First-principles data

| formula | functional | remark | electron barrier from the lower sheet into the upper [eV] |
|---|---|---|---|
| In2Se3-tet on MgAl2Se4 | r2SCAN+rVV10 with HSE06 band edges | - | -0.730 |
| 1L-PtSeS/1L-MoSeS | r2SCAN+rVV10 with HSE06 band edges | - | -0.221 |
| 1L-ZrSe2/1L-PtTe2 | r2SCAN+rVV10 with HSE06 band edges | unreliable, as it has next to no gap | -0.739 |
| 1L-PtTeS/1L-WS2 | r2SCAN+rVV10 with HSE06 band edges | - | -1.41 |